DFT results

| compound | symmetry | system | functional | remark | result |
|---|---|---|---|---|---|
| YAG (YAG) | - | Si at the Y position (SiY) | hybrid DFT (HSE06) | the host's gap may be too narrow; this method missed its lab check | E(+/-) - E_VBM 4.65 eV; E_CBM - E(+/-) 1.65 eV |
| beta-silicon nitride | - | Mg at the Si position (MgSi) | hybrid DFT (HSE06) | not converged with the cell's size; the host's gap may be too narrow | acceptor ionization energy (0/-) 0.52 eV; E_CBM - E(0/-) 5.24 eV |
| magnesium oxide | Fm-3m | interstitial B atom (B_{i}) | DD-RSH-CAM | a lower state may be missing; a charge may not be stable; the host's gap may be too wide; this method missed its lab check | E(2-/3-) - E_VBM 8.50 eV; E_CBM - E(2-/3-) 0.03 eV |
| HfZrO4 | P-1 | C on Hf's site, an ordered alloy | r2SCAN with HSE06 band edges | a charge may not be stable; the host's gap may be too narrow; the carriers probably lie mostly on the host's atoms | acceptor ionization energy (0/-) 4.34 eV; E_CBM - E(0/-) 1.03 eV |
| Hf_W–H_ad complex in free-standing monolayer 2H-WS2 | - | - | rev-vdW-DF2 | the same atoms are lower as another defect; such values missed their lab check | acceptor ionization energy (0/-) 0.63 eV; E_CBM - E(0/-) 1.24 eV; ε(0/-1) − E_vac -5.30 eV |
| calcium fluoride | Fm-3m | vacancy on the F sublattice (VF), lowest-energy configuration for each charge state | hybrid DFT (HSE06) | not checked against measurements | acceptor ionization energy (0/-) 8.49 eV; shift per unit pressure of the (0/-1) defect level measured from the valence band edge, ET − EV 53 meV/GPa; shift per unit pressure of the (0/-1) trap depth measured from the conduction band edge, EC − ET 23 meV/GPa |
| O adatom defect on a suspended 1T-ZrS2 monolayer | - | - | dielectric-dependent range-separated hybrid r2SCAN | the same atoms are lower as another defect; no stable state was found at the charge between them; such values missed their lab check | E(0/2-) - E_VBM 2.40 eV; E_CBM - E(0/2-) 0.46 eV; ε(0/-2) − E_vac -5.10 eV |
| GaSe (monolayer, free-standing), defect: V_Se | - | - | r2SCAN+rVV10 + SOC | such values missed their lab check | E(2+/+) - E_VBM -0.36 eV; E_CBM - E(2+/+) 2.93 eV; ε(+2/+1) − E_vac -6.42 eV; E(+/0) - E_VBM 0.07 eV; donor ionization energy (+/0) 2.50 eV; ε(+1/0) − E_vac -5.99 eV |
| tetragonal rutile tin dioxide | - | interstitial F atom (F_{i}) | DD-RSH-CAM | a lower state may be missing; the guest may have taken a host atom's site; the host's gap may be too wide; this method missed its lab check | E(+/-) - E_VBM 3.26 eV; E_CBM - E(+/-) 0.89 eV |
| rutile titanium dioxide | P42/mnm | N at the O position (NO) | DD-RSH-CAM | an unsure finite-size correction; this method missed its lab check | E(5+/4+) - E_VBM 1.67 eV; E_CBM - E(5+/4+) 2.41 eV |
| GaAl7N8 | Cm | interstitial Ti, an ordered alloy | hybrid DFT (HSE06) | a lower state may be missing; less sure for a partly filled d or f shell; the host's gap may be too narrow; this method missed its lab check | E(4+/3+) - E_VBM 0.87 eV; E_CBM - E(4+/3+) 4.36 eV; E(3+/2+) - E_VBM 2.06 eV; E_CBM - E(3+/2+) 3.17 eV; E(2+/+) - E_VBM 3.75 eV; E_CBM - E(2+/+) 1.48 eV |
| substitutional Ni on the Mo site in freestanding 2H-MoTe2 monolayer | - | - | r2SCAN+rVV10 + SOC | such values missed their lab check | E(2+/+) - E_VBM -0.62 eV; E_CBM - E(2+/+) 1.66 eV; ε(+2/+1) − E_vac -5.57 eV; E(+/0) - E_VBM 0.12 eV; donor ionization energy (+/0) 0.92 eV; ε(+1/0) − E_vac -4.83 eV |
| single O atom adsorbed on free-standing puckered SnSe monolayer | - | - | dielectric-dependent range-separated hybrid r2SCAN | the same atoms are lower as another defect; one charge is never the lowest in HSE06 (negative U); such values missed their lab check | acceptor ionization energy (0/-) 1.55 eV; E_CBM - E(0/-) 0.64 eV; ε(0/-1) − E_vac -3.54 eV |
| C on Se's site in free-standing monolayer GeSe (puckered) | - | - | rev-vdW-DF2 | such values missed their lab check | acceptor ionization energy (0/-) 0.54 eV; E_CBM - E(0/-) 0.65 eV; ε(0/-1) − E_vac -4.17 eV; E(-/2-) - E_VBM 1.12 eV; E_CBM - E(-/2-) 0.07 eV; ε(-1/-2) − E_vac -3.59 eV |
| N on O's site in amorphous In-Ga-Zn oxide (In:Ga:Zn = 3:2:1) | - | at an O site originally bonded to Ga at 1.85 Å, Ga at 1.97 Å, In at 2.25 Å, In at 2.63 Å | DFT (r2SCAN) | a learned potential made the glass; not checked against measurements, and a related check on crystals missed; one site in one model; includes a lasting rearrangement of the glass | E(+/-) - E_VBM 0.31 eV |
| 3C-SiC | F-43m | W on C's site | G0W0 from r2SCAN + r2SCAN relaxation energies | spin-orbit coupling matters here, and is left out; less sure for a partly filled d or f shell; a charge may not be stable; an unsure finite-size correction; not converged with the cell's size; not checked against measurements | E(4+/2+) - E_VBM -0.13 eV |
| intralayer interstitial H in free-standing monolayer MoS2 (2H phase) | - | - | r2SCAN+rVV10 + SOC | depends on the cell's size; the same atoms are lower as another defect; such values missed their lab check | acceptor ionization energy (0/-) 1.97 eV; E_CBM - E(0/-) -0.24 eV; ε(0/-1) − E_vac -4.15 eV |
| wurtzite indium nitride | P63mc | interstitial Ta atom (Ta_{i}) | DD-RSH-CAM + a hydrogenic model with r2SCAN's band mass | an unsure finite-size correction; a lower state may be missing; spin-orbit coupling matters here, and is left out; less sure for a partly filled d or f shell; this method missed its lab check | E(4+/3+) - E_VBM 0.60 eV; E_CBM - E(4+/3+) 0.09 eV; E(3+/2+) - E_VBM 0.63 eV; E_CBM - E(3+/2+) 0.05 eV; E(2+/+) - E_VBM 0.66 eV; E_CBM - E(2+/+) 0.02 eV |
| tungsten trioxide | P21/c | Sb at the W position (SbW) | r2SCAN with HSE06 band edges | the host's gap is unsure; the carriers probably lie mostly on the host's atoms; this method missed its lab check | acceptor ionization energy (0/-) 0.95 eV; E_CBM - E(0/-) 2.15 eV |
| Ge_Ga defect in a free-standing GaTe monolayer | - | - | dielectric-dependent range-separated hybrid r2SCAN | such values missed their lab check | E(+/0) - E_VBM 1.63 eV; donor ionization energy (+/0) 1.21 eV; ε(+1/0) − E_vac -4.46 eV; acceptor ionization energy (0/-) 2.16 eV; E_CBM - E(0/-) 0.68 eV; ε(0/-1) − E_vac -3.93 eV |
| interstitial Ga impurity in hydrogenated silicon carbonitride dielectric (amorphous SiCN:H, [H] = 39 at.%) | - | mean of per-cell minimum-energy sites | HSE06 on r2SCAN geometries | not checked against measurements; the glass is a bond-switching model | E(3+/+) - E_VBM 0.13 eV; E(+/0) - E_VBM 2.71 eV |
| ferroelectric LiNbO3 | R3c | interstitial Al | hybrid DFT (HSE06) | a lower state may be missing; the host's gap is unsure; the guest may have taken a host atom's site; this method missed its lab check | E(3+/2+) - E_VBM 4.41 eV; E_CBM - E(3+/2+) 0.82 eV; E(2+/+) - E_VBM 4.99 eV; E_CBM - E(2+/+) 0.24 eV |
| silicon carbodiimide nitride | Aea2 | interstitial Cl atom (Cl_{i}) | r2SCAN with HSE06 band edges | a lower state may be missing; the host's gap may be too narrow | E(+/0) - E_VBM 1.01 eV; donor ionization energy (+/0) 4.76 eV; acceptor ionization energy (0/-) 1.88 eV; E_CBM - E(0/-) 3.89 eV |
| wurtzite CdSe | P63mc | Y on Cd's site | r2SCAN+rVV10 with HSE06 band edges + a hydrogenic model with r2SCAN's band mass | spin-orbit coupling matters here, and is left out; this method missed its lab check | E(+/0) - E_VBM 1.57 eV; donor ionization energy (+/0) 0.02 eV |